First-principles data

Calculations on CsY(SeO3)2 [Pa-3] (T = 300 K) with r²SCAN yield a κph of 0.95 W/m·K, a κL (isotopically pure) of 0.95 W/m·K, a lattice contribution to the thermal conductivity with 100 nm grains of 0.82 W/m·K, a lattice thermal diffusivity αL of 0.50 mm²/s, an isochoric volumetric heat capacity of 1.90 MJ/(m³ K) and a heat-capacity-weighted anharmonic linewidth-to-frequency ratio in percent of 4.4.
With r²SCAN, we obtain for K3DySi2O7 [P63/mcm] (T = 300 K) a κph of 1.2 W/m·K, a κL (isotopically pure) of 1.2 W/m·K, a lattice contribution to the thermal conductivity with 100 nm grains of 1.1 W/m·K, a lattice thermal diffusivity αL of 0.60 mm²/s, an isochoric volumetric heat capacity of 2.00 MJ/(m³ K) and a heat-capacity-weighted anharmonic linewidth-to-frequency ratio in percent of 4.3.
With r²SCAN, we obtain for RuSiP3O11 [R-3c] (T = 600 K) a κph of 2.8 W/m·K, a κL (isotopically pure) of 2.8 W/m·K, a lattice contribution to the thermal conductivity with 100 nm grains of 2.3 W/m·K, a lattice thermal diffusivity αL of 0.98 mm²/s, an isochoric volumetric heat capacity of 2.86 MJ/(m³ K) and a heat-capacity-weighted anharmonic linewidth-to-frequency ratio in percent of 3.1.
With r²SCAN, we obtain for ramsdellite-type TiO2 (T = 300 K) a κph of 6.8 W/m·K, a κL (isotopically pure) of 6.8 W/m·K, a lattice contribution to the thermal conductivity with 100 nm grains of 4.9 W/m·K, a lattice thermal diffusivity αL of 2.5 mm²/s, an isochoric volumetric heat capacity of 2.68 MJ/(m³ K) and a heat-capacity-weighted anharmonic linewidth-to-frequency ratio in percent of 4.5. As measured, TiO2 (phase not stated) has a thermal conductivity of 8.4 W/(m K) (298 K).
With r²SCAN, we obtain for GaCrSe3 [Pnma] (T = 600 K) a κph of 4.7 W/m·K, a κL (isotopically pure) of 4.8 W/m·K, a lattice contribution to the thermal conductivity with 100 nm grains of 2.9 W/m·K, a lattice thermal diffusivity αL of 2.8 mm²/s, an isochoric volumetric heat capacity of 1.69 MJ/(m³ K) and a heat-capacity-weighted anharmonic linewidth-to-frequency ratio in percent of 1.6.
Calculations on Ni3TeO6 [R3] (at 600 K) with r²SCAN+U yield a lattice contribution to the thermal conductivity parallel to a of 5.9 W/m·K, a κL along b of 5.9 W/m·K and a phonon thermal conductivity parallel to c of 5.8 W/m·K.
Calculations on InGaAlSb3 [Imm2] (T = 300 K) with r²SCAN+rVV10 yield a κph of 14 W/m·K, a κL (isotopically pure) of 15 W/m·K, a lattice contribution to the thermal conductivity with 100 nm grains of 5.6 W/m·K, a lattice thermal diffusivity αL of 11 mm²/s, an isochoric volumetric heat capacity of 1.28 MJ/(m³ K) and a heat-capacity-weighted anharmonic linewidth-to-frequency ratio in percent of 0.57.
Calculations on AgPtTeO6 [C2/c] (at 600 K) with r²SCAN yield a κph of 4.3 W/m·K, a κL (isotopically pure) of 4.3 W/m·K, a lattice contribution to the thermal conductivity with 100 nm grains of 3.4 W/m·K, a lattice thermal diffusivity αL of 1.4 mm²/s, an isochoric volumetric heat capacity of 3.04 MJ/(m³ K) and a heat-capacity-weighted anharmonic linewidth-to-frequency ratio in percent of 2.2.